Within optB88-vdW//rev-vdW-DF2, H2 adsorbed on Mo(110) already carrying 6.2 I adatoms per square nanometre (1.12 nm² of surface per periodic cell) (remark: the same calculation in rev-vdW-DF2 missed its lab check on clean surfaces) is found to have an adsorption energy (negative if bound) of -0.12 eV.
CH3CH(CH3)NH2 adsorbed on the Co/Si-terminated CoSi2(110) surface was studied in RPBE//rev-vdW-DF2 (remark: the same calculation in rev-vdW-DF2 missed its lab check), where its adsorption energy (negative if bound) equals -0.56 eV and its formation energy (against CH4(g), NH3(g) and H2(g)) equals 2.00 eV.
Within RPBE-D3//r²SCAN+rVV10, dicobalt hexacarbonyl tert-butylacetylene adsorbed on a free monolayer of WS2 (molecular adsorption, coverage 0.72 nm⁻²) (remark: not checked against measurements) is found to have an adsorption energy (negative if bound) of -0.87 eV.
Within r²SCAN+rVV10//rev-vdW-DF2, RuCl2(CO)3 adsorbed on Al-terminated RuAl(100) precovered with 1.9 CH3CH(CH2)CH3 per nm² (1.07 nm² cell) (remark: the same calculation in rev-vdW-DF2 missed its lab check on clean surfaces; it may split as it lands) is found to have an adsorption energy (negative if bound) of -4.55 eV.